Task: estimate the RPBE on rescaled rev-vdW-DF2 geometries result for atomic oxygen incorporated interstitially just below the (100)-oriented Rh surface (weakest-bound O at 10.4 atoms/nm² (6/cell), most stable site at 2.15–4.3 Å depth, others still adsorbed) (remark: the same calculation in rev-vdW-DF2 missed its lab check on pure metals; the layer reconstructs the surface, and other reconstructions may be lower).
Answer: energy difference ΔE with respect to O at the surface adsorption site 2.09 eV

Q: What does r2SCAN+rVV10 on rescaled rev-vdW-DF2 geometries give for an interstitial O atom beneath the Al3Ta(110) surface with Al termination (adsorbate density 4.3 O nm⁻² (3/cell), lowest-energy subsurface position of the weakest-bound atom for depths down to 2.15 Å, remaining adsorbates on the surface) (remark: the same calculation in rev-vdW-DF2 missed its lab check on pure metals)?
A: The energy difference ΔE with respect to O at the surface adsorption site is 2.16 eV.